| formula | symmetry | system | method | result |
|---|---|---|---|---|
| cadmium zinc tin oxide (CdZnSn2O6) | R3 | applied [1-100]–[0001] shear of +2.25% | SevenNet-l3i5 (machine-learned potential) | energy relative to the unstrained cell 0.418 meV/atom; shear stress 0.467 GPa |
| MnAu2 | I4/mmm | - | SevenNet-l3i5 (machine-learned potential) | energy of formation -0.14 eV/atom |
| Ge2Si3 | R-3m | - | DFT-PBEsol | volume 21.1 Å³/atom |
| Hf2IPSi2 | P4mm | - | HSE06+D3(BJ)-ATM | calculated band gap 0.00 eV |